Simulation summary

Formula; Space group; Method; Elastic shear modulus [GPa]; Young modulus [GPa]; Poisson's ratio (μ); Crystal density [g/cm³]; Modulus of hydrostatic compression [GPa]; Universal anisotropy factor A_U
MgGa2Te4; I-4; r2SCAN+rVV10; 17.3; 43.9; 0.27; 5.01; 31.8; 1.1
C6H3N2SBr; P-1; r2SCAN+rVV10; 5.9; 15.3; 0.29; 2.18; 11.7; 3.4